According to r2SCAN+rVV10, AlN(0001) with every outermost Al singly capped (OH:H$_{2}$O = 3:1), following OH → Br ligand exchange at 9.0 nm⁻² (surface area of 1.00 nm² per cell) (remark: a rebuilt layer, which a real surface needn't reach; the polar slab has an unscreened field; the starting surface has a lower form) has a mean q$_{Bader}$(Al) before modification, lifted surface Al bonded to 2 added Br atoms of 2.52 e and an average Bader atomic charge after the modification, for lifted surface Al bonded to 2 of the added Br of 2.49 e.
At the r2SCAN+rVV10 level, initially bare rutile TiO2(110), after replacing 7.8 O per nm² by S (1.15 nm² cell) (remark: sensitive to the slab's thickness) shows a mean net atomic charge (Bader) before modification, surface Ti that gains 2 added S neighbours of 2.33 e, an average Bader charge on surface Ti atoms with 2 added S, after surface modification of 2.15 e, a ⟨d(Ti–O)⟩ of the intact back bonds before modification for surface Ti bonded to 2 of the added S atoms of 1.982 Å and an average length of the unbroken Ti–O back bonds after surface modification, for surface Ti atoms with 2 added S attached of 1.969 Å.